Simulation summary

* (010) GaAl2N3 surface (#9), 4.7 Å film: HSE06 surface energy γ 2.30 J/m^2
* Pd2AgCu3 (P4/mmm), (101) surface, 8.5 Å film: PET-OMat-S (machine-learned potential) surface energy γ 1.49 J/m^2
* (001) KInSe surface (#63), 13.0 Å film: MACE-MPA-0 (machine-learned potential) surface energy γ 0.40 J/m^2
* HfTaSi (I4/mmm), (001) surface, 14.5 Å film: vdW-DF-cx surface energy γ 2.31 J/m^2
* La2InGa (P4/mmm), (110) surface, 5.4 Å film: r²SCAN surface energy γ 0.83 J/m^2
* (110) Pd8Cu surface (#139), 5.8 Å film: r²SCAN surface energy γ 1.70 J/m^2
* (11-20) VMo2CrN4 surface (#156), 6.9 Å film: MACE-MPA-0 (machine-learned potential) surface energy γ 1.95 J/m^2
* Hf6Zr2N (Fm-3m), (111) surface, 15.4 Å film: PBEsol surface energy γ 1.91 J/m^2
* (100) In5N2P2Sb surface (#119), 7.8 Å film: HSE06 (remark: doubtful: it includes the strain energy of another functional's geometry) surface energy γ 0.48 J/m^2
* (11-20) VCo2Si3 surface (#160), 7.5 Å film: r2SCAN-L (remark: doubtful: it includes the strain energy of another functional's geometry) surface energy γ 2.10 J/m^2
* YScO3 (R-3), (10-11) surface, 18.2 Å film: HSE06 surface energy γ 1.74 J/m^2
* (101) RhPd4Zn5 surface (#123), 8.9 Å film: HISS (remark: doubtful: it includes the strain energy of another functional's geometry) surface energy γ 1.80 J/m^2
* (110) germanium ditelluride surface (#122), 8.2 Å film: PET-OMAD-S+D3(BJ) (machine-learned potential) surface energy γ 0.55 J/m^2
* (010) Ta5Ru6Pt surface (#71), 10.2 Å film: PBEsol surface energy γ 2.77 J/m^2
* (100) La5FeAg2 surface (#55), 9.1 Å film: PET-OMat-S (machine-learned potential) surface energy γ 0.43 J/m^2
* (001) TaNiGe surface (#62), 3.6 Å film: MACE-MPA-0 (machine-learned potential) surface energy γ 1.97 J/m^2
* (110) Mo8Ru surface (#139), 6.6 Å film: HISS (remark: doubtful: it includes the strain energy of another functional's geometry) surface energy γ 3.69 J/m^2
* TaMo2Si6 (C2/m), (001) surface, 9.0 Å film: r²SCAN surface energy γ 2.49 J/m^2
* (100) ordered Hg0.5Zn0.5Te surface (#31), 4.4 Å film: PBEsol surface energy γ 0.20 J/m^2
* (010) CsHIF7 surface (#2), 15.5 Å film: r²SCAN surface energy γ 0.17 J/m^2
* (0001) cobalt metal surface (#191), 6.4 Å film: LDA surface energy γ 3.42 J/m^2 [expt.: Co (Fm-3m): mean surface energy = 2.282 J/m² (high temperature, near melting point)]
* NaBa2O6I (Fm-3m), (110) surface, 5.9 Å film: MACE-MPA-0 (machine-learned potential) surface energy γ 0.87 J/m^2
* (100) MgScHf surface (#129), 7.9 Å film: PET-OMat-S (machine-learned potential) surface energy γ 1.24 J/m^2
* (11-20) ordered NaNbSe1.5S0.5 surface (#156), 5.2 Å film: HSE06 (remark: doubtful: it includes the strain energy of another functional's geometry) surface energy γ 0.88 J/m^2
* (11-20) CoNi2Cu surface (#166), 6.2 Å film: EAM (force field) surface energy γ 2.01 J/m^2
* (101) YB2C2 surface (#140), 8.5 Å film: PET-OMAD-S (machine-learned potential) surface energy γ 1.84 J/m^2
* (010) Li3AlGa2O6 surface (#8), 13.8 Å film: r²SCAN surface energy γ 0.88 J/m^2
* CaLaZn (I4mm), (100) surface, 3.6 Å film: r²SCAN surface energy γ 0.91 J/m^2
* (010) ordered Ga0.4Al0.6As0.6Sb0.4 surface (#44), 8.3 Å film: r²SCAN surface energy γ 0.67 J/m^2
* (100) RbMgBi surface (#129), 4.9 Å film: revTPSS (remark: doubtful: it includes the strain energy of another functional's geometry) surface energy γ 0.33 J/m^2
* (100) LaAuZn2Ge surface (#107), 8.5 Å film: PBEsol surface energy γ 1.23 J/m^2
* (001) SrIrO4 surface (#15), 5.1 Å film: PBEsol surface energy γ 0.67 J/m^2